Q: What does r2SCAN give for a near-interface Si dangling bond with one Si–Si and two Si–O back bonds in a stack of SiO₂ on Si₀.₇₅Ge₀.₂₅(110) coherently strained to Si (1.4 Å into the amorphous SiO2 from interface 1, total charge 0, reaction: Si-H + HCl → Si-Cl + H2) (remark: one path at one site in one model; the products have a lower arrangement; only H's modes are counted; not checked against measurements)?
A: The zero-point correction to the forward barrier (with hydrogen) is -0.066 eV, the zero-point correction to the forward barrier (with deuterium) is -0.047 eV, the zero-point correction to the reverse barrier (with hydrogen) is -0.022 eV, the zero-point correction to the reverse barrier (with deuterium) is -0.016 eV, the zero-point correction to the reaction energy (with hydrogen) is -0.044 eV and the zero-point correction to the reaction energy (with deuterium) is -0.031 eV.

Task: estimate the r2SCAN result for an O vacancy near the interface of SiO2 on the polar faces of 4H-SiC (5.6 Å into the amorphous SiO2 from interface 2, the C face, (000-1), of 4H-SiC against SiO2, total charge 0, reaction: Si-Si + H2 → Si-H + H-Si) (remark: one path at one site in one model; only H's modes are counted; not checked against measurements).
Answer: zero-point correction to the forward barrier (with hydrogen) 0.070 eV, zero-point correction to the forward barrier (with deuterium) 0.050 eV, zero-point correction to the reverse barrier (with hydrogen) -0.089 eV, zero-point correction to the reverse barrier (with deuterium) -0.063 eV, zero-point correction to the reaction energy (with hydrogen) 0.160 eV and zero-point correction to the reaction energy (with deuterium) 0.113 eV

Q: What does r2SCAN give for a twofold-coordinated N with a dangling bond (bonded to two Si) near the Si₃N₄/Si(001) interface (3.0 Å into the amorphous Si3N4 from interface 1, total charge 0, reaction: N-H → bare N + H on a nearby anion) (remark: one path at one site in one model; only H's modes are counted; not checked against measurements)?
A: The zero-point correction to the forward barrier (with hydrogen) is -0.126 eV, the zero-point correction to the forward barrier (with deuterium) is -0.089 eV, the zero-point correction to the reverse barrier (with hydrogen) is -0.144 eV, the zero-point correction to the reverse barrier (with deuterium) is -0.102 eV, the zero-point correction to the reaction energy (with hydrogen) is 0.018 eV and the zero-point correction to the reaction energy (with deuterium) is 0.013 eV.

Q: What does r2SCAN give for a normal Hf-O bond at the orthorhombic Hf₀.₅Zr₀.₅O₂(100)/amorphous Al₂O₃ interface (0.0 Å into the amorphous Al2O3 from interface 1, total charge 0, reaction: among the atoms of Hf-O + H2, a step that breaks Hf-O and H-H and forms Zr-H, Al-H and O-H) (remark: one path at one site in one model; a more direct path may be much lower; more than one step, with one saddle converged; only H's modes are counted; not checked against measurements)?
A: The zero-point correction to the forward barrier (with hydrogen) is 0.077 eV, the zero-point correction to the forward barrier (with deuterium) is 0.054 eV, the zero-point correction to the reverse barrier (with hydrogen) is -0.052 eV, the zero-point correction to the reverse barrier (with deuterium) is -0.037 eV, the zero-point correction to the reaction energy (with hydrogen) is 0.128 eV and the zero-point correction to the reaction energy (with deuterium) is 0.091 eV.

Task: estimate the r2SCAN result for an ordinary Hf–O bond near the interface between the HfO₂ film and the Ge(001) surface (1.8 Å into the amorphous HfO2 from interface 1, the upper (001) face of Ge against HfO2, total charge 0, reaction: among the atoms of Hf-O + HF, a step that breaks O-Hf, O-Hf, O-Hf, O-Hf, Hf-O and O-H and forms O-Hf and O-H) (remark: one path at one site in one model; a more direct path may be much lower; only H's modes are counted, with one too many at the saddle; not checked against measurements).
Answer: zero-point correction to the forward barrier (with hydrogen) -0.051 eV, zero-point correction to the forward barrier (with deuterium) -0.036 eV, zero-point correction to the reverse barrier (with hydrogen) -0.022 eV, zero-point correction to the reverse barrier (with deuterium) -0.015 eV, zero-point correction to the reaction energy (with hydrogen) -0.029 eV and zero-point correction to the reaction energy (with deuterium) -0.021 eV

Q: What does r2SCAN give for near-interface V_O, SiO₂ on the polar faces of GaN (3.0 Å into the amorphous SiO2 from interface 1, the Ga face, (0001), of GaN against SiO2, total charge 0, reaction: among the atoms of Si-Si + a free H atom, a step that breaks Ga-O and forms Si-H) (remark: one path at one site in one model; a more direct path may be much lower; the start was held apart, and is no minimum; a doubtful saddle; no saddle lies above both ends; only H's modes are counted; not checked against measurements)?
A: The zero-point correction to the forward barrier (with hydrogen) is 0.000 eV, the zero-point correction to the forward barrier (with deuterium) is 0.000 eV, the zero-point correction to the reverse barrier (with hydrogen) is -0.018 eV, the zero-point correction to the reverse barrier (with deuterium) is -0.012 eV, the zero-point correction to the reaction energy (with hydrogen) is 0.018 eV and the zero-point correction to the reaction energy (with deuterium) is 0.012 eV.

Q: What does r2SCAN+rVV10 give for an O vacancy near the interface of amorphous HfO₂ on single-layer WSe₂ (3.2 Å into the amorphous HfO2 from interface 1, total charge 0, reaction: the O vacancy + H2 → 2 H on its cations) (remark: one path at one site in one model; may include a change elsewhere in the stack; more than one step, with one saddle converged; only H's modes are counted; not checked against measurements)?
A: The zero-point correction to the forward barrier (with hydrogen) is -0.101 eV, the zero-point correction to the forward barrier (with deuterium) is -0.071 eV, the zero-point correction to the reverse barrier (with hydrogen) is -0.061 eV, the zero-point correction to the reverse barrier (with deuterium) is -0.043 eV, the zero-point correction to the reaction energy (with hydrogen) is -0.040 eV and the zero-point correction to the reaction energy (with deuterium) is -0.029 eV.